DFT results

According to rev-vdW-DF2, an ordered monolayer of the phosphonic acid C10H6F17O3P (R-PO(OH)2 → RPO3H* + ½ H2, R = 1H,1H,2H,2H-perfluorodecyl) on unmodified copper (100) (3.16 molecules per nm², 1 per cell) (remark: not checked against measurements) has a reaction energy per molecule relative to the uncoated surface and gas-phase molecules (negative = favorable) of -2.07 eV, a grafting energy per unit area from the vapour onto the ungrafted surface (negative = favourable) of -6.5 eV/nm² and a work function of the unfunctionalized surface of 4.81 eV.